Simulation summary

hybrid DFT (HSE06) gives BaSrS2O8 [R-3] (at 10 GPa) a lowest Γ-point phonon frequency excluding acoustic modes (imaginary reported as negative) of 35.41 cm-1. hybrid DFT (HSE06) gives intermetallic Pt₂Zn₂Ga [P3̄m1] a calculated E_g of 0.00 eV. DD-RSH-CAM predicts that ordered Mg₀.₅Hg₀.₅O [R3̄m] has a calculated direct band gap of 4.743 eV. DFT (r2SCAN) predicts that Ta7Ir [I4/mmm] has a V/N of 17.3 Å3/atom.